Simulation summary

vdW-DF run on FeCoPt2O6 in #65 (remark: doubtful: it includes the strain energy of another functional's geometry) finished: mixing energy relative to CoPtO3 and FePtO3 in the Cmmm structure = -20.58 meV per atom